Computed values

Mg₄PtPdGe₂ (space group P6̄m2, No. 187); PET-MAD-S 1.6 (machine-learned potential); elastic tensor component C44 39.24 GPa; Poisson's ratio (Voigt–Reuss–Hill average) 0.268; polycrystalline longitudinal sound velocity 4.574 km s⁻¹; polycrystalline transverse sound velocity 2.576 km s⁻¹; Debye temperature derived from elastic moduli 326.3 K
SbScO₃ (space group R3m, No. 160); PBEsol; elastic tensor component C44 23.68 GPa; Poisson's ratio (Voigt–Reuss–Hill average) 0.325; polycrystalline longitudinal sound velocity 5.194 km s⁻¹; polycrystalline transverse sound velocity 2.644 km s⁻¹; Debye temperature derived from elastic moduli 361.3 K
CdHg3Te4 (space group I-42m); PET-MAD-S 1.6 (machine-learned potential); elastic tensor component C44 15.33 GPa; Poisson's ratio (Voigt–Reuss–Hill average) 0.390; polycrystalline longitudinal sound velocity 2.655 km s⁻¹; polycrystalline transverse sound velocity 1.127 km s⁻¹; Debye temperature derived from elastic moduli 115.5 K
TiRuRhZn (space group F4̄3m, No. 216); PBEsol; elastic tensor component C44 103.3 GPa; Poisson's ratio (Voigt–Reuss–Hill average) 0.327; polycrystalline longitudinal sound velocity 5.875 km s⁻¹; polycrystalline transverse sound velocity 2.981 km s⁻¹; Debye temperature derived from elastic moduli 416.4 K
HfMoSi (space group P6̄2m, No. 189); PET-OMAD-S (machine-learned potential); elastic tensor component C44 110.3 GPa; Poisson's ratio (Voigt–Reuss–Hill average) 0.282; polycrystalline longitudinal sound velocity 5.384 km s⁻¹; polycrystalline transverse sound velocity 2.968 km s⁻¹; Debye temperature derived from elastic moduli 389.7 K
Ba₂AgCu (space group R3m, No. 160); PET-OMat-S (machine-learned potential); elastic tensor component C44 3.69 GPa; Poisson's ratio (Voigt–Reuss–Hill average) 0.222; polycrystalline longitudinal sound velocity 2.035 km s⁻¹; polycrystalline transverse sound velocity 1.216 km s⁻¹; Debye temperature derived from elastic moduli 116.6 K
CsBiSTe (space group R3m); HSE06; elastic tensor component C44 18.21 GPa; Poisson's ratio (Voigt–Reuss–Hill average) 0.275; polycrystalline longitudinal sound velocity 3.018 km s⁻¹; polycrystalline transverse sound velocity 1.681 km s⁻¹; Debye temperature derived from elastic moduli 169.6 K
V2Mn3Al (space group P4/mmm); MACE-MPA-0 (machine-learned potential); elastic tensor component C44 90.17 GPa; Poisson's ratio (Voigt–Reuss–Hill average) 0.281; polycrystalline longitudinal sound velocity 7.192 km s⁻¹; polycrystalline transverse sound velocity 3.967 km s⁻¹; Debye temperature derived from elastic moduli 570.9 K